## gaseous tin tetrachloride (SnCl4), Cl atom (bonded to Sn; one of 4 alike), free gas-phase molecule
PBEsol ΔSCF on r²SCAN+rVV10 geometries results
vacuum-referenced Cl 2p3/2 core-level binding energy calibrated against one experimental peak: 206.26 eV
Cl 2p3/2 binding energy shift relative to Cl bonded to H in gas-phase HCl: -1.13 eV

## gaseous Ti(OiPr), name: isopropoxotitanium
ωB97M-V//ωB97X-D3(BJ) results
remark: a ground state's spin is unsure
titanium 3d content of the orbital vacated by vertical electron removal: 60 %
titanium 4s content of the orbital vacated by vertical electron removal: 29 %
share of the vertical-ionization hole orbital not accounted for by the isolated atoms' occupied shells: 8 %
r.m.s. radius of the orbital that loses an electron on vertical ionisation: 1.5 Å

## reaction Ni(iPr-amd)2* → Ni(CH3CH(CH3)NC(CH2)NCH(CH3)CH3)(iPr-amd)* + H* on Si-terminated NiSi2(111), iPr-amd: N,N'-diisopropylacetamidinate
rev-vdW-DF2 results
breaking C-H bond distance at the TS: 1.72 Å
modulus of the imaginary harmonic frequency of the transition structure on a rigid slab: 583 cm^-1
net QTAIM charge on the adsorbate in the transition state: -1.17 e
ZPVE correction to the forward barrier height: -0.18 eV

## fluorite-type CoSi2, Ti replacing Co (TiCo)
r2SCAN meta-GGA results
remark: not checked against measurements
relaxation volume ΔV_rel: 10.8 Å3
lowest (most negative or least positive) strain derivative of the formation energy among defect orientations, (001) biaxial tension: -373 meV/%
upper bound over defect orientations of the formation energy change per unit tensile biaxial strain in the (001) plane: 27 meV/%
strain sensitivity of the defect formation energy under [100] uniaxial tensile stress, signed minimum over orientations: -117 meV/%
strain sensitivity of the defect formation energy under [100] uniaxial tensile stress, signed maximum over orientations: 133 meV/%

## amorphous InGaZnO4 of low density (5.53 g/cm³), Zn atom (neighbours O at 1.92, 2.08, 2.11, 2.12 and 2.17 Å; nearest metal Ga at 2.90 Å; 2.27 Å from the defect) at interstitial H (charge +1; as a hydroxyl; nearest metals Zn at 2.3 Å, Zn at 2.4 Å, In at 2.5 Å, Ga at 2.7 Å and Ga at 3.4 Å)
r²SCAN ΔSCF results
remark: not checked against measurements; a learned potential made the glass; without the cell's charged background, about 0.2 eV higher per unit of positive charge
Zn 2p binding energy relative to the average for zinc in the defect-free film: 0.19 eV

## the aqueous cleavage of the Si-H bond of Si(OSiH3)(SiH3)(OH)-H (a cluster model of silicon with oxygen) by water, 3 further explicit waters, in pure water, associative path
r²SCAN-D4/SMD//B3LYP-D4 results
remark: this method missed its lab check
Gibbs free energy of the reactant complex relative to the separated reactants at 25 °C: 10.7 kJ/mol
G_rel of the 1st TS (Si–O formation with 2-fold H transfer, 25 °C, separated reactants as reference): 70.9 kJ/mol
free energy of the adduct intermediate relative to the isolated reactants at 25 °C: 71.5 kJ/mol
Gibbs energy change from the separated reactants to transition state 2 (Si–H bond scission accompanied by hydrogen transfer) at 25 °C: 67.7 kJ/mol
G_rel of the product complex (25 °C, reference: infinitely separated reactants): -79.5 kJ/mol

## zinc-blende AlAs, Ru interstitial defect (Ru(i))
DD-RSH-CAM results
distance between Ru and its nearest neighbor Al in the +2 charge state: 2.58 Å
distance between Ru and its nearest neighbor Al in the +1 charge state: 2.54 Å
distance between Ru and its nearest neighbor Al in the 0 charge state: 2.50 Å

## polar Pca2₁ ZrO2 containing Ca on 3.12% of cation sites together with compensating O-site vacancies on 1.56% of O sites, (111) film, +2% biaxial strain, Zr31CaO63 SQS cell, homogeneous polarization switching via Pbcm with O crossing the cation planes
r²SCAN+rVV10 results
remark: this method missed its lab check; real films switch at far lower fields
intrinsic coercive field from the maximum slope of the switching path, forward: 15.8 MV/cm
intrinsic coercive field from the maximum slope of the switching path, backward: 14.6 MV/cm

## vacant O site with NH introduced, located close to where amorphous SiO2 meets amorphous InGaZnO4 in model 2, 2.3 Å deep in a-InGaZnO4, measured from interface 1
TASK results
remark: one site in one model; one charge is only metastable; the glass itself may hold the carrier; the passivant doesn't stay bonded at the defect; includes a wider rearrangement of the stack; an unsure charge correction; the same calculation in HSE06 missed its lab check
ε(+4/+3) − E_VBM, a-InGaZnO4: -0.20 eV

## amorphous In-Ga-Zn oxide (In:Ga:Zn = 1:3:2), Ga atom (with a share of the trapped electrons; neighbours O at 1.88, 1.91 and 1.91 Å; nearest metal In at 2.60 Å; 4.47 Å from the defect) at interstitial H (charge -1; as a hydroxyl; nearest metals Zn at 2.4 Å, In at 2.7 Å, Ga at 2.7 Å, Zn at 2.7 Å and In at 2.8 Å)
r2SCAN meta-GGA results
remark: not checked against measurements; a learned potential made the glass; metals trap two of the electrons, and in HSE06 such forms are almost never as stable as charge +1; includes a lasting rearrangement of the glass; without the cell's charged background, about 0.2 eV higher per unit of positive charge; with the core hole its sign may differ
initial-state gallium 1s core-electron binding energy minus its mean value in the film without defects: -0.14 eV
Ga 1s binding energy shift without final-state effects, relative to the same atom in the absence of the defect: -0.36 eV

## the aqueous cleavage of the B-O bond of B(OH)2-OPO(OH)2 (a cluster model of borophosphosilicate glass) by OH⁻, 3 further explicit waters, etchant at 1 mol/L, associative path
ωB97M-V/C-PCM//B3LYP-D4 results
remark: this method missed its lab check; the change with temperature is unreliable
log10 of the reaction rate per bond in 1/s from the Eyring equation at 80 °C with 1 M etchant: 9.0

## gas-phase reaction GaCl2(O2CH) → GaHCl2 + CO2
CCSD(T)//PBE0-D3(BJ) results
remark: not checked against measurements
one-step enthalpy of the transition state relative to the reactants at 298 K: 167.5 kJ/mol